First-principles data

Formula  Case  Method  Remark  Shift of the vacuum level by the adsorbate (relative to the adsorbate-free surface) [eV]
pristine (001) facet of m-HfO₂  reacted SiH4 (split into SiH3 (on Hf and O) and H (on Hf)), adsorbed at an areal density of 0.95/nm²  r2SCAN on r2SCAN+rVV10 geometries  the surface is metastable, as it has a lower form; other products may be lower  -0.18